Simulation summary

C2H2 adsorbed on Al/Cu-terminated η2-CuAl(001) (axes b < c < a) by detailed balance with unit sticking on optB88-vdW//rev-vdW-DF2 (remark: the same calculation in rev-vdW-DF2 missed its lab check on binding energies) => log10 of the thermal desorption rate constant k$_{des}$ in s⁻¹ at 200 °C -5.9, log10 of the thermal desorption rate constant k$_{des}$ in s⁻¹ at 300 °C -2.0, log10 of the thermal desorption rate constant k$_{des}$ in s⁻¹ at 400 °C 0.7